First-principles data

Task: estimate the r2SCAN on r2SCAN+rVV10 geometries result for intact adsorbed SiH2(NEt2)2 on amorphous SiO2 with 4.1 OH per nm² (coverage 0.69 per nm²) (remark: one small patch, and a learned potential made the glass; the surface is metastable, as it has a lower form).
Answer: ΔE_vac relative to the adsorbate-free surface -0.28 eV

Q: What does r2SCAN on r2SCAN+rVV10 geometries give for reacted hexafluoroacetylacetone (enol) (split into C5HF6O2 (with no bond to the surface) and H (on O)) on surface-hydroxylated (0001) α-Al₂O₃ (areal density of bridging OH = 15.3 nm⁻²) (θ = 0.73 nm⁻²) (remark: other products may be lower)?
A: The ΔE_vac relative to the adsorbate-free surface is 1.00 eV.